Task: estimate the LAK on r²SCAN geometries result for a Zn atom (with a share of the trapped electrons; neighbours O at 1.99, 2.03 and 2.12 Å; nearest metal Ga at 2.46 Å; 4.63 Å from the defect) at interstitial H (charge -1; as a hydroxyl; nearest metals In at 2.6 Å, In at 2.6 Å, Ga at 2.7 Å, Ga at 2.8 Å and In at 2.8 Å) in amorphous InGaZnO4 with a low mass density of 5.24 g cm⁻³ (remark: such values missed their lab check; a learned potential made the glass; metals trap two of the electrons, and in HSE06 such forms are almost never as stable as charge +1).
Answer: C_Q (e²qQ/h) of ⁶⁷Zn 22.0 MHz and quadrupolar asymmetry 0.33